Simulation summary

Compound	Symmetry	Case	Functional	Remark	Result
orthorhombic Ni2Ca3O7	Cmc21	-	r2SCAN+U	may be too low, without LO-TO splitting	high-frequency edge of the phonon DOS 573 cm^-1
Ba2MgTeO6	Fm-3m	holes	r2SCAN + spin-orbit coupling	-	thermopower S with 1e+18 carriers/cm³ at 300 K 744 μV K⁻¹; thermopower S with 1e+19 carriers/cm³ at 300 K 545 μV K⁻¹; thermopower S with 1e+20 carriers/cm³ at 300 K 348 μV K⁻¹; thermopower S with 1e+21 carriers/cm³ at 300 K 161 μV K⁻¹
monoclinic TlKO	C2/m	hole transport	HSE06 + spin-orbit coupling	-	thermopower S with 1e+18 carriers/cm³ at 600 K 697 μV K⁻¹; thermopower S with 1e+19 carriers/cm³ at 600 K 499 μV K⁻¹; thermopower S with 1e+20 carriers/cm³ at 600 K 303 μV K⁻¹; thermopower S with 1e+21 carriers/cm³ at 600 K 125 μV K⁻¹
monoclinic Mg2Ba2P3	C2/m	at T = 300 K	r2SCAN+rVV10	-	median phonon mean free path for heat conduction 58 nm; median heat-carrier speed 2.6 km s⁻¹; median lifetime of heat-carrying phonons 22 ps
trigonal Tm2O2CN2	P-3m1	at T = 300 K	r²SCAN	-	κL along a in a single 100 nm grain 7.3 W/(m·K); b-axis lattice thermal conductivity of a single 100 nm grain 7.3 W/(m·K); lattice thermal conductivity along the c axis within a single 100 nm grain 3.9 W/(m·K)
NiAs-type BiNi	-	-	r²SCAN	-	resistivity at 300 K with current parallel to a 9.3 μΩ cm; c-axis resistivity at 300 K 13 μΩ cm
C40 CrSi2	P6222	-	r²SCAN	-	highest polar LO phonon frequency 512 cm^-1
triclinic Ti3TeO8	P1	-	r²SCAN	signs depend on the cell's orientation	piezoelectric constant e11 -0.27 C/m2; piezoelectric constant e12 -0.11 C/m2; piezoelectric constant e13 -0.17 C/m2; piezoelectric constant e14 -0.15 C/m2; piezoelectric constant e15 0.05 C/m2; piezoelectric constant e16 0.09 C/m2